Calculated properties

With rev-vdW-DF2//r2SCAN+rVV10, we obtain for the reaction O-H* + Al2Cl6 → O-Al2Cl5* + HCl (first ligand exchange) on hydroxylated α-Al₂O₃(0001) surface bearing 15.3 bridging OH per nm² (1.37 nm² supercell) (remark: r2SCAN+rVV10 missed its lab check on barriers; a barrierless path may exist; a higher saddle may lie on the way; other bonds change too) a back-reaction barrier from the surface-bound products of 0.60 eV.
With HSE06, we obtain for interstitial O near the interface of SiO2 on 4H-SiC(11-20) (7.4 Å into the 4H-SiC from interface 2, bonded to 1 C + 2 Si at charge +2, bonded to 4 Si at charge -2) (remark: one site in one model; one charge is only metastable; this method missed its lab check) a vertical -1 → 0 trap level referenced to the VBM of 4H-SiC of 3.21 eV, a reorganization energy in the final charge state, q = -1 → 0 of 0.31 eV and a configuration-coordinate difference ΔQ between the 0 and -1 charge states of 0.9 amu^½ Å.
Calculations on an In atom (bonded to 5 O; 4.00 Å from the defect) at interstitial H (charge -1; as a hydroxyl; nearest metals In at 2.6 Å, In at 2.6 Å, In at 2.7 Å, In at 2.8 Å and In at 3.1 Å) in amorphous In-Ga-Zn oxide (In:Ga:Zn = 10:1:1) with HSE06 on r2SCAN geometries (remark: such values missed their lab check, which had only other elements; a learned potential made the glass; it may ionize in a larger cell; metals trap two of the electrons, and in HSE06 such forms are almost never as stable as charge +1) yield a ¹¹⁵In quadrupolar coupling constant C_Q of 277 MHz.
Calculations on gaseous InCl(NEt2) (name: chloro(diethylamido)indium) with binary-encounter-Bethe (BEB) theory on G0W0 levels//ωB97X-D3(BJ) (remark: not checked against measurements) yield an energy of the electron-impact ionisation cross-section maximum of 71 eV.
Calculations on gaseous Ir(N(CH3)2)Cl2 with ωB97M-V//ωB97X-D3(BJ) (remark: strong spin-orbit coupling is left out) yield a spin-state energy of the triplet with respect to the singlet of 24.5 kJ mol⁻¹.
With r2SCAN+rVV10, we obtain for a wurtzite-phase AlN(0001) layer between two tungsten (110) contacts held at the same potential (8 cation planes thick, bcc W strained to fit the film, abrupt single-domain model, polarized from bottom to top, with one N vacancy in the layer of cation plane 5 from the bottom, one per 42 Å², neutral cell, planes counted from the interface that the polarization points away from) (remark: not checked against measurements) a shift of the local bands in cation layer 7 caused by the defect, measured from the Fermi energy of -0.70 eV and a shift of the local bands in cation layer 8 caused by the defect, measured from the Fermi energy of -0.19 eV.
Calculations on Si on P's site at the P core of the Lomer edge dislocation in GaP (gallium(III) phosphide) (F4̄3m) (Burgers vector 1/2⟨110⟩, line along ⟨110⟩, glide plane (001), core structure: 5/7 ring, one defect per 15.4 Å of line) with r2SCAN (remark: the crystal between the cell's cores is strongly sheared) yield a nearest-neighbour distance of Si in the bulk, charge state -1 of 2.35 angstrom and a Löwdin charge of Si in the bulk, charge state -1 of -0.08 e.
With HSE06, we obtain for Mg on Al's site next to Zn on Al's site in wurtzite AlN (P63mc) (charge 0, spin 1, about Cs symmetry, nucleus: N with 3 Al at 1.92 to 1.93 Å and 1 Zn at 2.13 Å, 3.36 Å from the atom with the most spin) an isotropic ¹⁴N hfcc of 7.57 MHz, an axial part b of the ¹⁴N hyperfine interaction (A∥ = a_iso + 2b) of 13.8 MHz, a C_Q(¹⁴N) of 5.36 MHz, an EFG asymmetry parameter η of 0.04, a spin-up minus spin-down electron count in the atom's Voronoi cell of 0.589 electrons and a s-projected spin magnetization within the atom's PAW sphere of 0.013 electrons.
Calculations on an O atom (neighbours Ga at 1.82 Å (which has 5 O), Ga at 1.91 Å (6 O), In at 2.15 Å (6 O)) in amorphous In-Ga oxide (In:Ga = 2:1) (defect-free, quenched sample 3, 1 eV broadening, energy scale calibrated to ZnO's measured peak) with r2SCAN with a full core hole (remark: not checked against measurements; a learned potential made the glass) yield a peak absorption cross section at the oxygen K edge (1st peak out of 2) of 0.94 Mb and a σ_abs at O K-edge peak 2 of 2 of 0.89 Mb.
Calculations on a hydroxyl's O at interstitial H (charge -1; with two electrons trapped on metals) in a-In–Ga–Zn–O with cation ratio In:Ga:Zn = 5:1:3 with LAK ΔSCF on r2SCAN geometries (remark: a learned potential made the glass; most sites may ionize in a larger cell; some sites aren't minima in HSE06; most sites include a lasting rearrangement of the glass; most sites are probably less stable than at charge +1) yield a 1σ spread of the O 1s core-level binding-energy shift over 26 sites of 0.45 eV.
Calculations on the Ba_Zr defect in baddeleyite (zirconium dioxide) (charge -1, spin 1/2, about C1 symmetry, nucleus: O with 1 O at 2.05 Å and 4 Zr at 2.14 to 2.74 Å, with the most spin) with DD-PBE0 on HSE06 geometries (remark: this charge is never the stable one) yield an isotropic ¹⁷O HFCC of -80.1 MHz, a ¹⁷O dipolar hyperfine coupling T (A∥ = a_iso + 2T) of -83.5 MHz, a C_Q(¹⁷O) of -7.40 MHz and a spin-up minus spin-down electron count in the atom's Voronoi cell of 0.512 electrons.
With r2SCAN, we obtain for La diffusing by the vacancy mechanism in NbB₂ (niobium diboride) (P6/mmm) (replacing niobium, with a niobium-site vacancy as its partner) (remark: this method missed its lab check; the ideal crystal is unstable in this method) a Q at fixed vacancy concentration of 5.62 eV.
Calculations on the Ti monomer at an A step (square microfacet) on Al(111) with r2SCAN+rVV10 (remark: the adatom is metastable, as it's lower once it enters or rearranges the surface) yield an energy at the lower step edge relative to the terrace of -1.224 eV.
With RPBE on r2SCAN geometries, we obtain for amorphous ZrB₂ with one Zr atom replaced by Ge (avg. over sites) (remark: not checked against measurements; a learned potential made the glass; some hops differ from the host atom's; sites were chosen for an easy hop of the host's atom) a dopant–vacancy pair binding energy, adjacent Zr vacancy, positive if attractive of 0.17 eV.
Calculations on MoF₆* + B* → MoF₅* + BF* on Mo(110) (23.2 B/nm² precoverage) (surface cell area 1.12 nm²) with harmonic transition-state theory on rev-vdW-DF2 (remark: this method missed its lab check on clean surfaces' barriers; a ligand has nearly left the adsorbed molecule; the path's real top is probably higher; only an estimate, as no saddle converged) yield a log10(k_rev/s⁻¹) at 300 °C, per site at unit coverages of -1.8.
Calculations on the bimolecular gas-phase addition step HI + MoOCl₃ → Mo(OH)Cl₃I with PBE0-D3(BJ)//ωB97X-D3(BJ) (remark: not checked against measurements) yield an enthalpy of reaction at 298 K of -12.4 kJ mol⁻¹.
Calculations on the transition state of the gas-phase protolysis Ir(acac)(CO)2 + (CH3)2NNH2 → Ir(CH3N(CH3)NH)(CO)2 + Hacac (singlet path; Hacac: acetylacetone (enol), acac: acetylacetonate) with ωB97X-D3(BJ) yield an abs(ν_imag) of 92 cm-1 and an overall charge on the first reactant's atoms by Hirshfeld (stockholder) partitioning of 0.07 e.
Calculations on Si_Mo–V_S complex in free-standing monolayer 2H-MoS₂ with dielectric-dependent range-separated hybrid r2SCAN (remark: such values missed their lab check) yield a transition level ε(-/2-) measured from the VBM of 2.77 eV, a transition level ε(-/2-) measured down from the CBM of -0.01 eV and a Fermi-level position of the -1/-2 charge-state transition, with the vacuum level as zero of -3.89 eV.
Calculations on the etch step (*N)3Si(OH) + H2O(g) + H2O(g) → (*N)2Si(OH)2 + *NH + H2O(g) (H2O breaking the Si-N back bond, with a second H2O as the proton's relay) on a-Si₃N₄ surface model with 4.3 NH₂ sites and 4.3 NH sites per nm² (reacting Si: initial d(Si-O) = 1.65 Å, d(Si-N) = 1.74, 1.75, 1.77 Å, 1.75 Å bond broken, 1.16 nm² supercell) with transition-state theory on r2SCAN+rVV10 (remark: this method missed its lab check on barriers; a lower path may exist; its edge-sharing tetrahedra may be unusually reactive; one patch of a glass that a learned potential made; one site of one small amorphous model; the surface is metastable, as it has a lower form) yield a log10 of the rate constant in s⁻¹ for reaction from the adsorbed state at 25 °C of -35.6, a log10 of the rate constant in s⁻¹ for reaction from the adsorbed state at 250 °C of -15.9 and a log10 of the rate constant in s⁻¹ for reaction from the adsorbed state at 600 °C of -5.5.
Calculations on CoCl2 adsorbed on Al/Co-terminated CoAl(110) precovered with 6.6 H per nm² (0.91 nm² cell) with rev-vdW-DF2 yield a net Bader charge of the adsorbate of -0.95 e, a change in work function due to adsorption of 0.25 eV and a highest harmonic wavenumber of the adsorbate of 337 cm-1.
Calculations on S on Ge's site next to interstitial O in diamond-cubic Ge (Fd-3m) (at the measured lattice, charge +1, spin 1/2, about C1 symmetry, nucleus: Ge with 4 Ge at 2.44 to 2.45 Å, 3.92 Å from the atom with the most spin) with PBEsol on HSE06 geometries yield a spin-up minus spin-down electron count in the atom's Voronoi cell of 0.028 electrons.
With r2SCAN, we obtain for Fe on Al's site at the As core of the 90° Shockley partial in AlAs (aluminum arsenide) (F4̄3m) (Burgers vector 1/6⟨112⟩, line along ⟨110⟩, glide plane (111), core structure: glide set, with the double-period reconstruction, one defect per 16.1 Å of line) (remark: this method missed its lab check in Si; includes the potential of a charged line, which depends on the cell) a binding energy to the dislocation (positive = attractive) at a Fermi level 0.78 eV above the VBM of 0.70 eV and a binding energy to the dislocation (positive = attractive) at a Fermi level 1.18 eV above the VBM of 0.90 eV.
With harmonic transition-state theory on optB88-vdW//rev-vdW-DF2, we obtain for the reaction SiH2I2* → SiHI2* + H* on Si-terminated C54-TiSi2(111) precovered with 4.4 CH3CH(CH3)O per nm² (1.36 nm² cell) (remark: the same calculation in rev-vdW-DF2 missed its lab check on clean surfaces' barriers; the layer has a lower arrangement that the search missed; the surface itself rearranges; counts from the reactant's rearranged layer; the top may be too high, as its layer is in a higher form than the reactant's; the search may have missed a lower arrangement of the layer) a base-10 logarithm of the reaction probability per incident gas molecule at 300 °C, if not blocked by the layer of -18.7.
Calculations on the reaction Al(CH3)3(g) + H* → Al(CH3)2* + CH4(g) (exchange with a surface group; the two bonds swap partners) at a surface Si atom on hydrogen-terminated 4H-SiC(112̄0) surface (1.07 nm² supercell) with rev-vdW-DF2//r2SCAN+rVV10 (remark: not checked against measurements) yield a reaction barrier with respect to the adsorbed initial state of 1.57 eV, a transition-state energy relative to the separated reactants of 0.94 eV, a back-reaction barrier from the surface-bound products of 1.36 eV and an overall ΔE‡ including the desorption step (greatest rise from any state to any that follows it) of 1.57 eV.